Calculated properties

[r²SCAN] trigonal Hg4Nb2Ta8C5 (No. 164), face: (0 1 6): area fraction of {016} facets in the Wulff shape = 22 %